Simulation summary

formula; system; method; remark; result
Zr(NEtMe)4 adsorbed on bare Si(100), with buckled dimers (p(2×2)); coverage 0.42 × 10¹⁴ cm⁻², molecular state; r2SCAN+rVV10; partly dissociated, with a bond stretched by over 18%; "surface distortion energy 0.94 eV; E_def(adsorbate) 2.86 eV; interaction energy of the strained adsorbate and surface in the distortion/interaction analysis -8.11 eV; adsorption energy contribution from nonlocal vdW correlation -0.96 eV"
atomic F adsorbed on fluorinated rutile SnO2(110), with 4.7 terminal F and 4.7 bridging F per nm²; adsorbate density 0.78 nm^-2; r2SCAN+rVV10; -; "surface distortion energy 0.90 eV; interaction energy of the strained adsorbate and surface in the distortion/interaction analysis -1.46 eV; adsorption energy contribution from nonlocal vdW correlation -0.13 eV; change in zero-point energy upon adsorption 0.06 eV; ω_max of the adsorbate (harmonic) 459 cm⁻¹"